* Bi₂CoMnO₆ (bismuth cobalt manganese oxide) (No. 15): r2SCAN+U, without spin-orbit coupling, over all directions electron band mass 0.65 m₀